Relaxed structures from a DFT study of O on Si's site at the 30° Shockley partial in Si (Fd-3m)

They can include metastable forms and reference structures, such as a clean host or a free molecule. Learned potentials proposed many of the starting structures, and made any amorphous part.

The defect in the perfect supercell (OSi575, charge -1, net moment 1 μB), relaxed in r2SCAN:
576
Lattice="20.0042 -18.8602 0 20.0042 18.8602 0 0 0 15.3993" pbc="T T T"
Si 22.228 -13.362 0.002
Si 24.451 -12.577 0.006
Si 17.787 -10.215 0.001
Si 24.453 -10.219 0.012
Si 20.011 -9.428 0.004
Si 26.674 -9.436 0.019
Si 13.339 -7.072 -0.001
Si 20.017 -7.071 0.004
Si 26.671 -7.079 0.027
Si 15.564 -6.287 0.002
Si 22.244 -6.286 0.008
Si 15.564 -3.929 0.002
Si 22.239 -3.928 0.005
Si 28.932 -3.934 0.002
Si 11.114 -3.145 0
Si 17.787 -3.143 0.003
Si 24.464 -3.145 0.004
Si 11.114 -0.788 0.001
Si 17.785 -0.785 0.002
Si 24.459 -0.787 0.002
Si 6.662 -0.008 -0.001
Si 13.338 -0.003 0.003
Si 20.008 0.001 0.002
Si 6.662 2.347 0.003
Si 13.337 2.354 0.004
Si 20.005 2.359 -0.001
Si 8.884 3.126 0.006
Si 15.557 3.148 0
Si 8.881 5.478 0.013
Si 11.105 6.24 0.022
Si 11.1 8.58 0.03
Si 13.311 9.38 0.011
Si 28.884 -6.29 0.067
Si 16.537 11.8 1.819
Si 18.89 -15.719 1.919
Si 18.894 -13.361 1.923
Si 25.559 -13.365 1.933
Si 14.449 -12.573 1.919
Si 21.117 -12.574 1.927
Si 14.45 -10.215 1.922
Si 21.119 -10.216 1.931
Si 27.783 -10.223 1.944
Si 10.001 -9.43 1.919
Si 16.674 -9.429 1.926
Si 23.342 -9.43 1.936
Si 10.002 -7.072 1.92
Si 16.678 -7.072 1.927
Si 23.344 -7.072 1.94
Si 12.227 -6.287 1.924
Si 18.903 -6.286 1.93
Si 5.551 -3.931 1.917
Si 12.227 -3.93 1.925
Si 18.901 -3.928 1.929
Si 25.579 -3.929 1.929
Si 32.213 -3.933 1.885
Si 34.438 -3.154 1.893
Si 7.775 -3.147 1.921
Si 14.452 -3.145 1.927
Si 21.125 -3.143 1.93
Si 27.806 -3.147 1.921
Si 1.101 -0.793 1.914
Si 7.777 -0.791 1.924
Si 14.451 -0.788 1.928
Si 21.121 -0.785 1.927
Si 27.794 -0.789 1.924
Si 34.445 -0.794 1.905
Si 3.326 -0.006 1.919
Si 10.001 -0.007 1.928
Si 16.673 0.001 1.927
Si 23.345 -0.001 1.926
Si 30.021 -0.015 1.897
Si 36.667 -0.005 1.91
Si 10.001 2.349 1.931
Si 30.011 2.347 1.911
Si 3.33 2.352 1.923
Si 16.669 2.36 1.925
Si 23.341 2.357 1.923
Si 36.672 2.353 1.915
Si 5.553 3.137 1.928
Si 12.226 3.127 1.936
Si 18.892 3.146 1.924
Si 25.564 3.142 1.92
Si 32.231 3.142 1.913
Si 12.224 5.479 1.943
Si 18.887 5.505 1.918
Si 25.56 5.5 1.919
Si 32.23 5.5 1.917
Si 7.777 6.279 1.937
Si 14.441 6.277 1.928
Si 21.11 6.289 1.918
Si 27.783 6.287 1.917
Si 14.437 8.633 1.935
Si 21.104 8.647 1.913
Si 27.781 8.645 1.917
Si 9.998 9.422 1.944
Si 16.645 9.442 1.905
Si 23.329 9.43 1.915
Si 23.323 11.788 1.91
Si 18.803 12.568 1.871
Si 25.55 12.572 1.915
Si 18.866 14.925 1.896
Si 21.095 15.709 1.908
Si 29.975 -7.076 1.996
Si 25.565 -6.288 1.95
Si 32.19 -6.289 1.956
Si 20.002 -16.505 3.844
Si 22.225 -15.719 3.848
Si 15.56 -13.36 3.844
Si 17.783 -12.573 3.848
Si 11.114 -10.215 3.844
Si 13.338 -9.429 3.847
Si 13.341 -7.072 3.85
Si 8.887 -6.288 3.844
Si 8.89 -3.931 3.846
Si 35.55 -3.929 3.821
Si 4.436 -3.148 3.84
Si 11.114 -3.146 3.85
Si 31.119 -3.144 3.822
Si 4.44 -0.79 3.844
Si 31.116 -0.787 3.835
Si 37.78 -0.789 3.835
Si 6.664 -0.004 3.848
Si 26.681 -0.002 3.848
Si 33.34 -0.003 3.832
Si 20.005 2.359 3.849
Si 26.676 2.356 3.846
Si 33.34 2.356 3.838
Si 22.228 3.143 3.848
Si 28.9 3.141 3.836
Si 35.563 3.143 3.84
Si 22.223 5.502 3.844
Si 28.896 5.499 3.841
Si 17.774 6.295 3.841
Si 24.447 6.286 3.843
Si 31.118 6.288 3.842
Si 24.443 8.644 3.84
Si 17.765 8.656 3.832
Si 19.989 9.434 3.835
Si 26.667 9.431 3.841
Si 19.953 11.792 3.803
Si 26.666 11.788 3.839
Si 15.541 12.573 3.814
Si 22.19 12.571 3.822
Si 22.214 14.929 3.832
Si 17.77 15.713 3.828
Si 19.999 18.857 3.84
Si 22.227 -13.361 3.853
Si 24.449 -12.576 3.857
Si 17.786 -10.215 3.851
Si 24.451 -10.218 3.862
Si 20.009 -9.429 3.856
Si 26.673 -9.433 3.868
Si 20.012 -7.071 3.859
Si 26.664 -7.075 3.884
Si 15.568 -6.287 3.854
Si 22.235 -6.286 3.866
Si 28.878 -6.289 3.91
Si 15.565 -3.93 3.853
Si 22.238 -3.928 3.856
Si 28.898 -3.93 3.858
Si 17.789 -3.143 3.855
Si 24.463 -3.145 3.855
Si 11.115 -0.79 3.852
Si 17.786 -0.785 3.853
Si 24.458 -0.787 3.852
Si 13.339 -0.006 3.855
Si 20.009 0 3.853
Si 13.339 2.349 3.859
Si 6.667 2.354 3.852
Si 8.89 3.139 3.856
Si 15.559 3.142 3.853
Si 8.89 5.496 3.861
Si 15.555 5.499 3.853
Si 11.113 6.281 3.862
Si 11.109 8.639 3.867
Si 13.33 9.427 3.858
Si 13.326 11.784 3.851
Si 16.662 11.793 5.741
Si 23.319 11.789 5.75
Si 18.893 -15.716 5.769
Si 18.895 -13.358 5.773
Si 25.564 -13.36 5.782
Si 14.45 -12.571 5.769
Si 21.118 -12.572 5.778
Si 14.451 -10.214 5.772
Si 21.122 -10.214 5.782
Si 27.788 -10.216 5.792
Si 10 -9.429 5.769
Si 16.675 -9.429 5.777
Si 23.344 -9.429 5.788
Si 10 -7.072 5.77
Si 16.682 -7.071 5.781
Si 23.345 -7.071 5.795
Si 30.009 -7.072 5.819
Si 12.225 -6.287 5.773
Si 18.909 -6.286 5.788
Si 25.565 -6.286 5.81
Si 32.228 -6.284 5.773
Si 5.551 -3.931 5.765
Si 12.227 -3.93 5.775
Si 18.904 -3.928 5.781
Si 25.57 -3.929 5.785
Si 32.228 -3.926 5.75
Si 7.776 -3.146 5.77
Si 14.452 -3.146 5.778
Si 21.129 -3.144 5.783
Si 27.792 -3.144 5.785
Si 34.451 -3.142 5.753
Si 1.109 -0.786 5.765
Si 7.778 -0.788 5.773
Si 14.452 -0.789 5.78
Si 21.123 -0.786 5.779
Si 27.789 -0.786 5.777
Si 34.45 -0.784 5.758
Si 3.332 -0.001 5.769
Si 10.002 -0.002 5.777
Si 16.674 0.001 5.779
Si 23.347 -0.003 5.779
Si 30.01 0.004 5.762
Si 36.673 0 5.761
Si 3.334 2.357 5.773
Si 10.003 2.355 5.78
Si 16.671 2.359 5.779
Si 23.341 2.356 5.774
Si 30.007 2.36 5.764
Si 36.675 2.358 5.766
Si 5.557 3.143 5.777
Si 12.226 3.142 5.782
Si 18.892 3.149 5.773
Si 25.565 3.141 5.772
Si 32.231 3.145 5.763
Si 12.225 5.5 5.787
Si 18.886 5.508 5.768
Si 25.56 5.5 5.769
Si 32.23 5.503 5.767
Si 7.782 6.286 5.786
Si 14.447 6.289 5.779
Si 21.11 6.291 5.767
Si 27.782 6.288 5.765
Si 14.442 8.647 5.784
Si 21.104 8.649 5.763
Si 27.78 8.646 5.766
Si 10.006 9.43 5.796
Si 16.664 9.435 5.765
Si 23.329 9.431 5.764
Si 18.884 12.574 5.751
Si 25.547 12.572 5.759
Si 18.886 14.932 5.754
Si 21.109 15.716 5.76
Si 20.007 -16.5 7.694
Si 22.229 -15.714 7.698
Si 15.562 -13.356 7.694
Si 22.233 -13.356 7.702
Si 17.786 -12.57 7.699
Si 24.456 -12.57 7.707
Si 11.113 -10.214 7.694
Si 17.789 -10.213 7.702
Si 24.461 -10.212 7.712
Si 13.337 -9.429 7.697
Si 20.013 -9.427 7.708
Si 26.684 -9.426 7.72
Si 13.339 -7.072 7.699
Si 20.028 -7.069 7.717
Si 26.695 -7.068 7.732
Si 8.883 -6.288 7.693
Si 15.563 -6.287 7.703
Si 22.259 -6.286 7.732
Si 8.888 -3.93 7.696
Si 15.565 -3.93 7.703
Si 22.243 -3.929 7.711
Si 28.909 -3.927 7.709
Si 35.562 -3.923 7.678
Si 4.443 -3.143 7.69
Si 11.113 -3.145 7.699
Si 17.789 -3.143 7.704
Si 24.468 -3.148 7.716
Si 31.127 -3.134 7.679
Si 4.445 -0.786 7.694
Si 11.114 -0.787 7.701
Si 17.786 -0.785 7.703
Si 24.46 -0.789 7.706
Si 31.12 -0.779 7.685
Si 37.787 -0.783 7.686
Si 0 0.002 7.69
Si 6.668 0 7.698
Si 13.338 -0.001 7.703
Si 20.009 0.002 7.702
Si 26.683 -0.006 7.707
Si 33.343 0.005 7.685
Si 6.67 2.358 7.702
Si 13.338 2.357 7.706
Si 20.005 2.361 7.699
Si 26.677 2.354 7.699
Si 33.342 2.361 7.688
Si 8.893 3.145 7.705
Si 22.229 3.145 7.697
Si 28.896 3.149 7.689
Si 35.565 3.147 7.691
Si 15.558 3.151 7.704
Si 8.896 5.503 7.71
Si 15.553 5.511 7.708
Si 22.223 5.504 7.693
Si 28.893 5.505 7.69
Si 11.118 6.291 7.713
Si 17.777 6.294 7.696
Si 24.447 6.288 7.693
Si 31.118 6.289 7.691
Si 24.442 8.646 7.69
Si 11.12 8.65 7.72
Si 17.77 8.652 7.695
Si 13.339 9.444 7.711
Si 19.996 9.434 7.69
Si 26.667 9.43 7.691
Si 13.34 11.802 7.692
Si 20.002 11.791 7.677
Si 26.66 11.788 7.688
Si 15.561 12.579 7.67
Si 22.223 12.574 7.682
Si 22.225 14.932 7.685
Si 17.781 15.72 7.681
Si 28.917 -6.285 7.754
Si 18.897 -15.712 9.619
Si 18.9 -13.354 9.623
Si 25.57 -13.355 9.632
Si 14.45 -12.57 9.619
Si 21.123 -12.568 9.628
Si 14.451 -10.213 9.622
Si 21.129 -10.21 9.632
Si 27.803 -10.208 9.643
Si 10 -9.43 9.619
Si 16.674 -9.428 9.626
Si 23.354 -9.424 9.639
Si 9.998 -7.072 9.619
Si 16.677 -7.071 9.628
Si 12.223 -6.287 9.623
Si 18.902 -6.285 9.633
Si 32.276 -6.27 9.63
Si 5.553 -3.93 9.617
Si 12.226 -3.93 9.624
Si 18.902 -3.928 9.63
Si 25.592 -3.933 9.642
Si 32.232 -3.915 9.6
Si 7.777 -3.144 9.621
Si 14.45 -3.145 9.626
Si 21.126 -3.142 9.633
Si 34.456 -3.136 9.605
Si 1.113 -0.783 9.615
Si 7.779 -0.786 9.623
Si 14.45 -0.787 9.627
Si 21.122 -0.784 9.628
Si 27.8 -0.796 9.632
Si 34.456 -0.78 9.608
Si 3.335 0.002 9.619
Si 10.003 0 9.626
Si 16.673 0.001 9.627
Si 23.346 0 9.628
Si 30.014 0.01 9.613
Si 36.677 0.006 9.611
Si 3.338 2.361 9.623
Si 10.005 2.358 9.629
Si 16.67 2.36 9.626
Si 23.341 2.358 9.623
Si 30.008 2.365 9.611
Si 36.678 2.363 9.615
Si 5.561 3.147 9.627
Si 12.228 3.146 9.63
Si 18.893 3.147 9.624
Si 25.564 3.143 9.622
Si 32.231 3.149 9.613
Si 12.23 5.505 9.635
Si 18.888 5.506 9.621
Si 25.559 5.501 9.619
Si 32.23 5.505 9.616
Si 7.788 6.293 9.636
Si 14.444 6.315 9.633
Si 21.111 6.29 9.619
Si 27.783 6.287 9.618
Si 21.106 8.648 9.617
Si 27.78 8.645 9.617
Si 16.657 9.445 9.618
Si 23.331 9.431 9.617
Si 16.672 11.803 9.597
Si 23.327 11.789 9.615
Si 18.893 12.578 9.599
Si 25.552 12.573 9.617
Si 18.896 14.936 9.605
Si 21.116 15.719 9.61
Si 23.396 -7.067 9.66
Si 30.059 -7.056 9.674
Si 25.643 -6.29 9.692
Si 27.818 -3.158 9.651
Si 14.426 8.682 9.66
Si 10.019 9.444 9.65
Si 20.007 -18.854 11.539
Si 20.01 -16.496 11.544
Si 22.232 -15.71 11.548
Si 15.563 -13.354 11.544
Si 17.787 -12.569 11.548
Si 11.113 -10.215 11.544
Si 13.337 -9.429 11.547
Si 13.337 -7.072 11.548
Si 8.886 -6.288 11.545
Si 8.889 -3.93 11.546
Si 35.575 -3.916 11.527
Si 4.44 -3.144 11.543
Si 11.113 -3.145 11.549
Si 31.167 -3.126 11.548
Si 4.444 -0.786 11.545
Si 31.128 -0.778 11.53
Si 37.79 -0.777 11.536
Si 6.668 0 11.548
Si 33.346 0.012 11.533
Si 20.005 2.36 11.549
Si 26.677 2.354 11.547
Si 33.345 2.365 11.536
Si 22.228 3.145 11.548
Si 28.9 3.142 11.543
Si 35.567 3.15 11.54
Si 15.552 5.506 11.549
Si 22.224 5.503 11.544
Si 28.895 5.5 11.543
Si 17.774 6.295 11.546
Si 24.448 6.287 11.544
Si 31.118 6.288 11.543
Si 24.444 8.645 11.542
Si 17.766 8.654 11.543
Si 19.991 9.434 11.541
Si 26.668 9.43 11.543
Si 19.981 11.792 11.538
Si 26.666 11.788 11.542
Si 15.536 12.589 11.498
Si 22.209 12.573 11.54
Si 22.22 14.931 11.539
Si 17.785 15.727 11.526
Si 22.238 -13.352 11.552
Si 24.462 -12.564 11.557
Si 17.788 -10.213 11.55
Si 24.472 -10.203 11.562
Si 20.012 -9.427 11.555
Si 26.7 -9.417 11.571
Si 20.019 -7.07 11.556
Si 26.822 -7.06 11.627
Si 15.562 -6.287 11.552
Si 22.245 -6.286 11.562
Si 15.563 -3.929 11.552
Si 22.242 -3.928 11.557
Si 28.959 -3.937 11.572
Si 17.787 -3.142 11.553
Si 24.468 -3.146 11.559
Si 11.114 -0.788 11.55
Si 17.785 -0.784 11.552
Si 24.46 -0.787 11.553
Si 13.338 -0.002 11.552
Si 20.008 0.002 11.552
Si 26.684 -0.004 11.552
Si 6.672 2.359 11.552
Si 13.337 2.355 11.553
Si 8.895 3.148 11.554
Si 15.558 3.148 11.55
Si 8.902 5.508 11.559
Si 11.125 6.302 11.559
Si 11.139 8.663 11.57
Si 13.325 9.559 11.571
Si 13.298 11.945 11.623
Si 29.116 -6.295 11.704
Si 32.29 -4.071 13.362
Si 34.424 -3.127 13.425
Si 16.613 11.804 13.436
Si 18.897 -15.71 13.469
Si 18.9 -13.354 13.472
Si 25.564 -13.364 13.481
Si 14.449 -12.572 13.469
Si 21.122 -12.569 13.476
Si 14.45 -10.215 13.472
Si 21.126 -10.211 13.479
Si 27.782 -10.229 13.495
Si 10.001 -9.43 13.469
Si 16.674 -9.429 13.475
Si 23.35 -9.427 13.484
Si 10 -7.073 13.47
Si 16.677 -7.071 13.476
Si 23.365 -7.07 13.482
Si 12.225 -6.287 13.473
Si 18.902 -6.285 13.479
Si 25.595 -6.288 13.49
Si 5.552 -3.931 13.467
Si 12.226 -3.93 13.474
Si 18.901 -3.928 13.478
Si 25.585 -3.929 13.483
Si 27.812 -3.154 13.479
Si 7.776 -3.146 13.471
Si 14.45 -3.144 13.476
Si 21.125 -3.143 13.479
Si 1.106 -0.788 13.465
Si 7.778 -0.789 13.473
Si 14.45 -0.787 13.477
Si 21.122 -0.785 13.477
Si 27.799 -0.794 13.474
Si 34.459 -0.779 13.45
Si 3.329 -0.003 13.47
Si 10.002 -0.003 13.475
Si 16.672 0.002 13.477
Si 23.346 -0.001 13.476
Si 30.022 -0.008 13.464
Si 36.676 0.01 13.458
Si 3.333 2.355 13.473
Si 10.002 2.354 13.478
Si 16.669 2.36 13.475
Si 23.341 2.357 13.473
Si 30.011 2.35 13.467
Si 36.681 2.365 13.464
Si 5.556 3.139 13.476
Si 12.225 3.14 13.478
Si 18.892 3.147 13.473
Si 25.565 3.142 13.471
Si 32.232 3.144 13.464
Si 12.224 5.496 13.482
Si 18.887 5.505 13.469
Si 25.56 5.5 13.469
Si 32.23 5.501 13.467
Si 7.782 6.276 13.487
Si 14.439 6.302 13.468
Si 21.11 6.289 13.469
Si 27.784 6.287 13.467
Si 21.105 8.648 13.465
Si 27.781 8.644 13.467
Si 14.422 8.662 13.461
Si 10.006 9.379 13.508
Si 16.646 9.445 13.464
Si 23.33 9.431 13.466
Si 23.325 11.788 13.464
Si 18.849 12.575 13.459
Si 25.551 12.572 13.467
Si 18.879 14.932 13.456
Si 21.104 15.714 13.463
Si 30.202 -7.154 13.728
O 31.773 -6.935 14.259
Si 35.513 -3.938 15.345
Si 31.178 -3.208 15.29
Si 13.024 11.707 15.345
Si 15.323 12.564 15.269
Si 20 -16.509 15.393
Si 22.223 -15.721 15.398
Si 15.56 -13.36 15.394
Si 17.784 -12.573 15.397
Si 11.114 -10.215 15.394
Si 13.338 -9.43 15.397
Si 8.887 -6.288 15.395
Si 8.889 -3.931 15.396
Si 4.437 -3.148 15.392
Si 4.439 -0.791 15.394
Si 31.13 -0.837 15.373
Si 37.771 -0.798 15.382
Si 26.683 -0.005 15.397
Si 33.339 -0.009 15.376
Si 26.677 2.354 15.395
Si 33.34 2.35 15.388
Si 22.228 3.144 15.397
Si 28.9 3.142 15.39
Si 35.562 3.142 15.389
Si 15.551 5.508 15.394
Si 22.224 5.502 15.393
Si 28.896 5.5 15.392
Si 17.773 6.293 15.393
Si 24.447 6.287 15.393
Si 31.119 6.287 15.392
Si 24.444 8.645 15.391
Si 17.763 8.652 15.384
Si 19.988 9.433 15.388
Si 26.668 9.43 15.392
Si 19.974 11.791 15.377
Si 26.666 11.787 15.392
Si 22.204 12.572 15.387
Si 22.217 14.928 15.387
Si 17.744 15.7 15.373
Si 19.991 18.852 15.389
